| compound | symmetry | case | theory | result |
|---|---|---|---|---|
| Pt₂Si | I4/mmm | - | optB88-vdW//rev-vdW-DF2 | enthalpy of formation at 298 K (harmonic approximation) -0.639 eV per atom |
| V grown pseudomorphically on Ir(111) | - | 1 ML film | r2SCAN+rVV10 | vacuum level relative to the Fermi level 4.36 eV; minimum interatomic distance between the first monolayer and substrate Ir 2.57 angstrom; QTAIM (Bader) charge per atom of the first layer 0.50 e; layer-resolved Hirshfeld spin moment per atom of the top layer, absolute value 1.20 μ_B; d-band center of the topmost atomic layer (E_F = 0) 0.40 eV |